DFT results

fluorite-type Sn2Pt, +6.75% shear strain between [110] and [001] by DFT-HSE06 -> theoretical energy gap 0.0 eV